{"compound": "Ba3Sc(CO3)F7", "space_group": "Cmcm", "system": "neutral F vacancy, site 4c at 0 0.89 0.25, F-rich", "method": "DFT (r2SCAN)", "E_f (unrelaxed) [eV]": 6.60, "change in total magnetic moment [μB]": 1}
{"compound": "PtGe2", "space_group": "Pnnm", "system": "neutral Ge vacancy, Ge-rich", "method": "DFT (r2SCAN)", "E_f (unrelaxed) [eV]": 1.97, "change in total magnetic moment [μB]": 0.0}
{"compound": "SrAg4Sb2", "space_group": "#166", "system": "neutral Sr-site vacancy, Sr-rich conditions", "method": "DFT (r2SCAN)", "E_f (unrelaxed) [eV]": 3.21, "change in total magnetic moment [μB]": 0.0}
{"compound": "silver metagermanate (Ag2GeO3)", "space_group": "#19", "system": "neutral Ge-site vacancy, Ge-rich conditions", "method": "DFT (r2SCAN)", "remark": "ends as Ag on Ge's site beside a vacancy of Ag", "E_f (unrelaxed) [eV]": 10.25, "change in total magnetic moment [μB]": 3.8}
{"compound": "BaGa4O7", "space_group": "#176", "system": "neutral O-site vacancy, 2a site (0, 0, 0.25), O-rich conditions", "method": "DFT (r2SCAN)", "E_f (unrelaxed) [eV]": 5.32, "change in total magnetic moment [μB]": 0.0}
{"compound": "ScZn12", "space_group": "#139", "system": "neutral Zn-site vacancy, Wyckoff position 8f (0.25, 0.25, 0.25), in the Zn-rich limit", "method": "DFT (r2SCAN)", "E_f (unrelaxed) [eV]": 0.85, "change in total magnetic moment [μB]": 0.0}
{"compound": "Zr5GaSn3", "space_group": "#193", "system": "neutral Ga-site vacancy, Ga-rich conditions", "method": "DFT (r2SCAN)", "E_f (unrelaxed) [eV]": 1.76, "change in total magnetic moment [μB]": 0.0}
{"compound": "gallium orthovanadate (GaVO4)", "space_group": "#12", "system": "neutral O-site vacancy, 4i site at (0.14, 0, 1.0), O-rich conditions", "method": "DFT (r2SCAN)", "E_f (unrelaxed) [eV]": 4.90, "change in total magnetic moment [μB]": 2}
{"compound": "YSc2Ru", "space_group": "#123", "system": "neutral Sc-site vacancy, Sc-rich conditions", "method": "DFT (r2SCAN)", "remark": "ends as Ru on Sc's site beside a vacancy of Ru", "E_f (unrelaxed) [eV]": 3.22}
{"compound": "Ni2Zn3Si", "space_group": "#227", "system": "neutral Ni-site vacancy, Ni-rich conditions", "method": "DFT (r2SCAN)", "E_f (unrelaxed) [eV]": 1.49, "change in total magnetic moment [μB]": 0.0}
{"compound": "LaZn13", "space_group": "#226", "system": "neutral La-site vacancy, La-rich conditions", "method": "DFT (r2SCAN)", "E_f (unrelaxed) [eV]": 3.71}
{"compound": "vanadium hemicarbide (V2C)", "space_group": "#164", "system": "neutral vanadium-site vacancy, V-rich conditions", "method": "DFT (r2SCAN)", "E_f (unrelaxed) [eV]": 5.18, "change in total magnetic moment [μB]": 0.0}
{"compound": "LiMg2Tl", "space_group": "#225", "system": "neutral Mg-site vacancy, Mg-rich conditions", "method": "DFT (r2SCAN)", "E_f (unrelaxed) [eV]": 0.37}
{"compound": "A15 V3Au", "system": "neutral Au-site vacancy, Au-rich conditions", "method": "DFT (r2SCAN)", "remark": "ends as V on Au's site beside a vacancy of V", "E_f (unrelaxed) [eV]": 3.71, "change in total magnetic moment [μB]": 1.3}
{"compound": "AgHg2InTe4", "space_group": "#121", "system": "neutral Ag-site vacancy, Ag-rich conditions", "method": "r2SCAN+rVV10", "E_f (unrelaxed) [eV]": 0.76}
{"compound": "TaRhGe", "space_group": "#62", "system": "neutral Ta-site vacancy, Ta-rich conditions", "method": "DFT (r2SCAN)", "E_f (unrelaxed) [eV]": 2.94, "change in total magnetic moment [μB]": 0.0}